Simulation summary

Compound; Space group; System; Theory; Remark; Result
Fe2Co13 (02-3) surface; P-1, triclinic; terminated by Fe2Co13 over Fe2Co13; r²SCAN; -; WF 5.07 eV
Ca4RuO6; R-3c; (01-12) surface, ending in O over Ca, from the bulk band edges; r²SCAN; -; ionization energy 4.31 eV
Ba2GaNbO6; Fm-3m; Nb on Ga's site; r2SCAN with HSE06 band edges; further charges may be stable; "unpaired-spin count for q = +2 0.00; unpaired-spin count for q = +1 1; unpaired-spin count for q = 0 2; unpaired-spin count for q = -1 3"
La1.5Y0.5O3; Ia-3, cubic; random alloy; r²SCAN; -; "enthalpy of mixing 18.5 meV atom⁻¹; regular-solution interaction parameter 0.246 eV per shared site; ρ 5.71 g/cc; relative excess volume V^E/V_Vegard -0.1 %"
m-hafnia; -; Al–Ba defect pair (Al_Hf–Ba_Hf); r²SCAN; the host may rearrange around Al_Hf–Ba_Hf(-1); transition level (-1/-3) above E_v 1.51 eV
AgMgAsO4; I-4, tetragonal; Cr incorporated on the Mg sublattice, Δμ from equilibrium with the host's decomposition products; r2SCAN with HSE06 band edges; further charges may be stable; energy of defect formation with the Fermi level at the gap centre 1.77 eV
MgZn2O3; Imm2, orthorhombic; O vacancy, Wyckoff 4d, x = 0, y = 0.17, z = 0.75; r2SCAN with HSE06 band edges; further charges may be stable; "ZPL energy for hole capture by the 0 charge state 1.71 eV; reorganization energy for hole capture by the q = 0 defect 0.97 eV; average phonon energy for hole capture in charge state 0 31 meV; Huang–Rhys factor (lower bound) for hole capture in the 0 charge state 31.0; classical barrier for nonradiative hole capture in charge state 0 0.14 eV; peak photon energy emitted if hole capture by the 0 charge state is radiative 0.74 eV"
GaAs0.364P0.636; F-43m, cubic; random alloy; HSE06; -; calculated band gap 2.13 eV
beta-copper(II) pyrophosphate (11-1) surface; C2/m, monoclinic; terminated by O over O; r²SCAN; -; on-site magnetic moment μ of the outermost Cu atoms 0.61 μ_B
Ba2Ca2Ni3C5 (20-1) surface; C2/m, monoclinic; terminated by half a layer of NiC over Ba; r²SCAN; -; half the trace of the surface stress tensor (tensile positive) 1.3 N/m
c-boron nitride; -; O incorporated on the N sublattice; HSE06; -; "metastable donor level (+1/0) above E_v 5.42 eV; metastable donor ionization energy (+1/0) 0.37 eV; metastable acceptor ionization energy (0/-1) 5.40 eV; metastable acceptor level (0/-1) below E_c 0.39 eV"
4H-silicon carbide; -; B–Be defect pair (B_C–Be_Si); HSE06; "B_C–Be_Si(+3) can rearrange into a lower defect; B_C–Be_Si can rearrange into a lower defect"; binding energy of the complex (> 0 is attractive) for E_F at the VBM 3.37 eV